DFT results

formula  case  theory  remark  infrared intensity (per cell, field normal to the surface) [km/mol]
hydroxylated monoclinic HfO₂(1̄11) with terminal and bridging OH densities of 2.3 and 2.3 nm⁻² respectively  band of the bend of OH bonded to two Hf (the higher in wavenumber of 2 such; 2 modes per cell) at the reacting site before the step O-H* + MoF6 → O-MoF5* + HF, supercell cross-section 1.3 nm²  r2SCAN+rVV10  not checked against measurements; other bonds also changed, which the equation doesn't show  2.3
α-cristobalite SiO₂(101) surface with 4.9 single silanol groups per nm²  band of the antisymmetric deformation of CH3 bonded to C (4 modes per cell) at the reacting site after the step O-H* + Ru(EtCp)(dmpd) → O-Ru(dmpd)* + EtCpH (dmpd = 2,4-dimethylpentadienyl), supercell cross-section 1.6 nm²  r2SCAN+rVV10  not checked against measurements; the product may have lower forms  10